Crystal; Case; Theory; Remark; Result
subsurface interstitial O under the Cu(111) surface; 2.0 O atoms/nm², most stable site up to 2.15 Å deep; RPBE on rescaled rev-vdW-DF2 geometries; the same calculation in rev-vdW-DF2 missed its lab check on pure metals; "reaction energy for H2O(g) → O(absorbed) + H2(g) (negative if exothermic) 2.43 eV; energy relative to adsorbed O 1.45 eV"
interstitial hydrogen just below the silicon-terminated (10-12) surface of TaSi2; 1.0 H atoms/nm², lowest-energy site 2.15–4.3 Å below the surface; BEEF-vdW on rescaled rev-vdW-DF2 geometries; the same calculation in rev-vdW-DF2 missed its lab check on pure metals; "reaction energy ΔE for 1/2 H2(g) → absorbed H (ΔE < 0 exothermic) 0.86 eV; energy relative to adsorbed H 1.08 eV"
interstitial H in the subsurface of Si-terminated C54-TiSi2(111); axes a < b < c, 1.5 H atoms/nm², most stable site up to 2.15 Å deep; rev-vdW-DF2; "this method missed its lab check on pure metals; the clean surface is partly reconstructed"; "reaction energy ΔE for 1/2 H2(g) → absorbed H (ΔE < 0 exothermic) 0.42 eV; energy relative to adsorbed H 0.70 eV"
F at a subsurface interstitial site of Si-terminated tetragonal MoSi2(112); 1.2 fluorine atoms per nm², in the most stable of the sites lying up to 2.15 Å under the surface; r²SCAN+rVV10 on rescaled rev-vdW-DF2 geometries; "the same calculation in rev-vdW-DF2 missed its lab check on pure metals; a host atom moved far off its site"; "F absorption energy relative to gas-phase HF − ½ H2 (negative = exothermic) 2.21 eV; energy relative to adsorbed F 4.13 eV"
subsurface interstitial C under the Mo(110) surface; 1.8 C atoms/nm², most stable site 2.15 to 4.3 Å deep; RPBE on rescaled rev-vdW-DF2 geometries; the same calculation in rev-vdW-DF2 missed its lab check on pure metals; "absorption energy (C referenced to gas-phase CH4 − 2 H2, negative = exothermic) 2.61 eV; energy relative to adsorbed C 1.25 eV"
interstitial Cl atom beneath the Rh(100) surface; 1.7 Cl atoms/nm², lowest-energy site 2.15–4.3 Å below the surface; RPBE on rescaled rev-vdW-DF2 geometries; "the same calculation in rev-vdW-DF2 missed its lab check on pure metals; a host atom moved far off its site"; "Cl absorption energy relative to gas-phase HCl − ½ H2 (negative = exothermic) 5.56 eV; energy relative to adsorbed Cl 6.52 eV"
subsurface interstitial P under the W(110) surface; 1.8 P atoms/nm², most stable site 2.15 to 4.3 Å deep; rev-vdW-DF2; this method missed its lab check on pure metals; "formation energy of absorbed P from gas-phase PH3 with 3/2 H2(g) as by-product (negative means exothermic) 5.76 eV; energy relative to adsorbed P 8.40 eV"
interstitial sulfur just below the aluminum-terminated (100) surface of RuAl; 1.4 sulfur atoms per nm², in the most stable of the sites lying up to 2.15 Å under the surface; BEEF-vdW on rescaled rev-vdW-DF2 geometries; "the same calculation in rev-vdW-DF2 missed its lab check on pure metals; a host atom moved far off its site; metastable, as a structure with a displaced host atom lies over 1 eV lower"; "reaction energy for H2S(g) → S(absorbed) + H2(g) (negative if exothermic) 2.47 eV; energy relative to adsorbed S 4.24 eV"